Simulation summary

compound, case, method, remark, Sr(attacked)–O(leaving) distance [Å], Sr···Cl separation of the attacked centre and the guest molecule's Cl [Å], d(Cl_molecule–H_transferred) [Å], distance between the leaving O and the transferred H [Å]
SrTiO₃ in the amorphous state, "reaction Sr-O + HCl → Sr-Cl + H-O of one molecule with one Sr-O bond, strontium–oxygen bond of 2.48 Å taken as representative, attacked strontium with 6 O neighbours, leaving oxygen bonded to 1 Ti and 3 Sr at 99°, 110° and 149° to the bond, in the product", r²SCAN+rVV10, a learned potential made the glass; other bonds change too; the molecule falls apart with no barrier; the attacked bond doesn't fully break, 2.60, 3.00, 2.35, 0.98